compound & symmetry & case & functional & remark & result \\
\hline
PH$_{4}$Br & P4/nmm & - & rev-vdW-DF2 & - & volume 12.8 Å³ per atom \\
Zn2Cd2SSeTe2 & Amm2 & -2.4% biaxial strain in the (001) plane & LDA & - & calculated band gap 0.26 eV \\
ZrGe$_{4}$SiN$_{8}$ & I-4 & - & r²SCAN & doubtful: the cell is unstable against strain in DFT & elastic constant C11 186.3 GPa; elastic constant C12 251.5 GPa; elastic constant C13 154.5 GPa; elastic constant C33 240.4 GPa; elastic constant C44 97.27 GPa \\
PtTi & Pnma & - & PET-OMAD-S (machine-learned potential) & - & energy relative to the P213 structure -104.0 meV/atom \\
Pb3Zn2S2Te3 & Imm2 & - & BEEF-vdW & - & volume 35.8 Å³ per atom \\
VPtS$_{3}$Se & P3m1 & no spin & r²SCAN+D3(BJ) & - & lattice constant a 3.420 Å; lattice constant c 11.26 Å; density 6.134 g/cm³; mean distance to the nearest neighbour 2.391 Å \\
PbCN$_{2}$ & P6$_{3}$/mmc & on the lattice of SnCN2 & HSEsol & - & calculated smallest direct gap 2.749 eV \\
C$_{12}$H$_{12}$N$_{2}$Te$_{2}$ & P-1 & - & GLLB-SC & - & hole mass (harmonic mean over directions) 1.522 m_e \\
Al$_{3}$Se$_{4}$ & R-3m & on the lattice of In3Se4 & r²SCAN+D3(BJ) & - & density of states within about 0.2 eV of the Fermi level 0.180 states/eV per atom \\
Mg$_{2}$TaS$_{3}$ & P-3m1 & - & RPA@r²SCAN & - & formation energy -1.28 eV per atom \\
V$_{7}$Rh & I4/mmm & -3% biaxial strain in the (001) plane, other dimensions held & GGA-PBEsol & - & energy relative to the unstrained cell 39.28 meV/atom; mean in-plane stress, positive in tension -17.53 GPa \\
Cd$_{2}$Hg$_{2}$ZnSe$_{5}$ & I-4m2 & - & PET-OMAD-S (machine-learned potential) & - & elastic constant C44 23.77 GPa; Poisson's ratio (Hill average) 0.361; longitudinal speed of sound in a polycrystal 3.352 km/s; transverse speed of sound in a polycrystal 1.565 km/s; elastic Debye temperature 174.5 K \\